Q: What does r2SCAN+SOC give for the (001) facet of orthorhombic Zn₃Zr₂ (space group Cmcm) (8.4 Å film)?
A: The electronic DOS in a window of about ±0.2 eV centered on the Fermi energy is 1.120 states/eV per atom.

Task: estimate the LDA result for the (11-20) facet of 1T-PdSe₂ (5.6 Å film).
Answer: electronic DOS in a window of about ±0.2 eV centered on the Fermi energy 0.465 states/eV per atom

Task: estimate the r²SCAN result for Mn4FePtNi4 (space group P4mm).
Answer: electronic DOS in a window of about ±0.2 eV centered on the Fermi energy 0.469 states/eV per atom, spin polarization ratio near the Fermi energy -40.74 % and largest on-site spin moment 3.834 μ_B

Task: estimate the HSE result for the (100) surface of CaMgPd (space group Pnma) (14.5 Å film).
Answer: electronic DOS in a window of about ±0.2 eV centered on the Fermi energy 0.350 states/eV per atom

Q: What does GGA-PBEsol give for the (010) surface of Ti3VC2N2 (space group Cm) (4.5 Å film)?
A: The electronic DOS in a window of about ±0.2 eV centered on the Fermi energy is 0.435 states/eV per atom.

Task: estimate the r²SCAN result for hcp Sn (space group P6₃/mmc).
Answer: electronic DOS in a window of about ±0.2 eV centered on the Fermi energy 0.480 states/eV per atom and average band velocity magnitude at EF 13.31 10⁵ m/s

Task: estimate the HSE result for the (10-10) facet of rhombohedral InTeS₂ (space group R-3m) (4.4 Å film) (remark: doubtful).
Answer: electronic DOS in a window of about ±0.2 eV centered on the Fermi energy 0.232 states/eV per atom

Q: What does GGA-PBEsol give for the (100) surface of Pd7BiTe2 (space group I4/mmm) (6.5 Å film) (remark: doubtful)?
A: The electronic DOS in a window of about ±0.2 eV centered on the Fermi energy is 0.604 states/eV per atom.

Task: estimate the GGA-PBEsol result for the (100) facet of monoclinic Ag₇Pd₅ (space group C2/m) (12.9 Å film).
Answer: electronic DOS in a window of about ±0.2 eV centered on the Fermi energy 0.431 states/eV per atom

Task: estimate the AM05 result for the (010) surface of SrMgAgAl2 (space group Imm2) (6.8 Å film).
Answer: electronic DOS in a window of about ±0.2 eV centered on the Fermi energy 0.671 states/eV per atom

Q: What does GGA-PBEsol give for the (010) facet of orthorhombic NiPtCo₄Fe₄ (space group Amm2) (3.6 Å film)?
A: The electronic DOS in a window of about ±0.2 eV centered on the Fermi energy is 1.359 states/eV per atom, the spin polarization ratio near the Fermi energy is -71.25 % and the largest on-site spin moment is 2.928 μ_B.

Q: What does LDA give for monoclinic V₅Se₂S₂ (space group C2/m)?
A: The electronic DOS in a window of about ±0.2 eV centered on the Fermi energy is 0.702 states/eV per atom.